DFT results

We ran r²SCAN+rVV10//rev-vdW-DF2 on (CH3)3CNH2 adsorbed on Rh(111) precovered with 1.9 acac per nm² (1.57 nm² cell, acac: acetylacetonate) (remark: the same calculation in rev-vdW-DF2 missed its lab check on clean surfaces; the slab's lower magnetic state isn't used; the clean surface's cell may differ in width) and found that its change in adsorption energy relative to the clean surface (positive = weaker binding) is 0.08 eV. We ran RPBE//rev-vdW-DF2 on CH3O adsorbed on Ru(0001) precovered with 1.9 (MeCp) per nm² (1.59 nm² cell) (remark: the same calculation in rev-vdW-DF2 missed its lab check on clean surfaces; the clean surface's cell may differ in width) and found that its change in adsorption energy relative to the clean surface (positive = weaker binding) is 0.15 eV. When OH adsorbed on the MeCp-precovered Ir(211) surface (1.6 MeCp/nm²) (surface cell area 1.82 nm²) is calculated with optB88-vdW//rev-vdW-DF2 (remark: the same calculation in rev-vdW-DF2 missed its lab check on clean surfaces; the clean surface's cell may differ in width), the change in adsorption energy relative to the clean surface (positive = weaker binding) is 0.06 eV. When Si3H8 adsorbed on the mixed cobalt/silicon-terminated (100) face of CoSi already covered with 3.4 CH2CHCH2 species per square nanometer (surface cell area 1.17 nm²) is calculated with optB88-vdW//rev-vdW-DF2 (remark: the same calculation in rev-vdW-DF2 missed its lab check on clean surfaces; the layer rearranges into a higher form than its reference, and a lower one may exist; it may split as it lands; an adsorbate has partly split; an adsorbed state may be short-lived), the change in adsorption energy relative to the clean surface (positive = weaker binding) is 1.67 eV. When CH2CH2OH adsorbed on Mo(110) precovered with 1.1 PhMe per nm² (surface cell area 1.75 nm²) is calculated with rev-vdW-DF2 (remark: this method missed its lab check on clean surfaces; the clean surface was searched harder than the layer; the clean surface's cell may differ in width), the change in adsorption energy relative to the clean surface (positive = weaker binding) is 0.12 eV.